First-principles data

DFT-PBE gives AgSrAs (space group P6_3/mmc, #194) (uniaxial [1-100] strain of +2.4%) (remark: doubtful: differences from other cells or methods may come from unequal k-meshes, smearings or other settings) a lowest zone-center optical phonon frequency (negative if imaginary) of 46.74 1/cm.

DFT-PBEsol predicts that Al2AsSb (space group P3m1, #156) ((0001) in-plane biaxial strain of -1%) has a lowest zone-center optical phonon frequency (negative if imaginary) of 51.41 1/cm.

PET-OMat-S (machine-learned potential) gives Co4NbTi (space group F-43m, #216) a lowest zone-center optical phonon frequency (negative if imaginary) of 34.97 1/cm.

SevenNet-l3i5 (machine-learned potential) predicts that Ti2SrCaO6 (space group Amm2, #38) has a lowest zone-center optical phonon frequency (negative if imaginary) of -27.18 1/cm.

DFT (LDA) predicts that 1T-HfS2 (space group P-3m1) (-3% biaxial strain in the (0001) plane) has a lowest zone-center optical phonon frequency (negative if imaginary) of 153.3 1/cm.

DFT-PBE gives LaB6 (space group Pm-3m, #221) a lowest zone-center optical phonon frequency (negative if imaginary) of 180.9 1/cm.

DFT-PBEsol gives Cd4As2S (space group P3m1) a lowest zone-center optical phonon frequency (negative if imaginary) of -26.09 1/cm.

r2SCAN+D3(BJ) gives ZnSe (space group P4/nmm) a lowest zone-center optical phonon frequency (negative if imaginary) of 85.76 1/cm.

PET-OMat-S (machine-learned potential) predicts that PdNiZn2 (space group Pmmm) (+3.6% shear strain between [100] and [001]) has a lowest zone-center optical phonon frequency (negative if imaginary) of 124.8 1/cm.

MACE-MPA-0 (machine-learned potential) gives Ag (space group R-3m, #166) a lowest zone-center optical phonon frequency (negative if imaginary) of 54.64 1/cm.

PET-MAD-S 1.6 (machine-learned potential) predicts that In8N5Sb3 (space group Pm) has a lowest zone-center optical phonon frequency (negative if imaginary) of 38.68 1/cm.

PET-OMat-S (machine-learned potential) predicts that PdNi3GeSi3 (space group Pm, #6) has a lowest zone-center optical phonon frequency (negative if imaginary) of 119.8 1/cm.

SevenNet-l3i5 (machine-learned potential) predicts that ZnHgO2 (space group P3m1, #156) has a lowest zone-center optical phonon frequency (negative if imaginary) of 39.77 1/cm.

PET-OMAD-S (machine-learned potential) predicts that AlScY2N4 (space group P2/m, #10) has a lowest zone-center optical phonon frequency (negative if imaginary) of -42.16 1/cm.

DFT-PBE gives PbSbAsO6 (space group P312, #149) ((0001) in-plane biaxial strain of -1%) a lowest zone-center optical phonon frequency (negative if imaginary) of 75.84 1/cm, an average high-frequency dielectric constant of 4.457, a directionally averaged long-wavelength refractive index of 2.111 and a birefringence n_∥ − n_⊥ relative to the optic axis of -0.019.

DFT-PBE gives tetragonal TiPbO3 (space group P4mm, #99) ((001)-plane biaxial strain: +1%, cell clamped out of plane) a lowest zone-center optical phonon frequency (negative if imaginary) of 92.17 1/cm, an average high-frequency dielectric constant of 6.049, a directionally averaged long-wavelength refractive index of 2.459 and a birefringence n_∥ − n_⊥ relative to the optic axis of -0.067. Experimentally, unstrained TiPbO3 (P4mm) has an electronic permittivity of 7 (300 K) and a refractive index of 2.6977 (at 589 nm).

DFT-PBEsol gives GaBNP (space group P3m1, #156) a lowest zone-center optical phonon frequency (negative if imaginary) of 153.7 1/cm.

GFN1-xTB (tight binding) gives 3R-MoSe2 (space group R3m) (-1.5% biaxial strain in the (0001) plane) (remark: doubtful: it relaxed to a cell whose proportions differ from the given one's by over 8%) a lowest zone-center optical phonon frequency (negative if imaginary) of 134.2 1/cm.

DFT-PBE gives Pb2BiAsO6 (space group P4/mmm) a lowest zone-center optical phonon frequency (negative if imaginary) of -308.6 1/cm.

DFT (LDA) gives ZnHgS2 (space group P3m1, #156) a lowest zone-center optical phonon frequency (negative if imaginary) of 38.15 1/cm.

MACE-MPA-0 (machine-learned potential) predicts that Rh (space group P6_3/mmc, #194) has a lowest zone-center optical phonon frequency (negative if imaginary) of 94.00 1/cm.

DFT (LDA) gives Ga2AlNAs2 (space group P3m1) a lowest zone-center optical phonon frequency (negative if imaginary) of 53.08 1/cm.

DFT-PBEsol predicts that ZnBa2TeO6 (space group Fm-3m, #225) ((001) in-plane biaxial strain of +2%) has a lowest zone-center optical phonon frequency (negative if imaginary) of 74.55 1/cm.

MACE-MPA-0 (machine-learned potential) predicts that cubic PbCsF3 ((001) in-plane biaxial strain of -2%) has a lowest zone-center optical phonon frequency (negative if imaginary) of -62.99 1/cm.